Calculated properties

compound	symmetry	method	remark	enthalpy of formation [eV/atom]
ZrTiSn₂S₈	C2/m, monoclinic	DFT-LDA	doubtful: it includes the strain energy of another functional's geometry	-0.9